[r²SCAN+rVV10] β-Si3N4(0001) covered with NH2 (6.0 nm⁻²) and NH (6.0 nm⁻²), band of the symmetric N-H stretch of weakly hydrogen-bonded NH2 bonded to Hf and Si (one mode per cell) at the reacting site before the step N-HfCl3* + NH3 → N-HfCl2(NH2)* + HCl (earlier: HfCl4 binds at N-H and loses Cl as HCl), 1.5 nm² cell: d(H···Cl/N) = 2.35 Å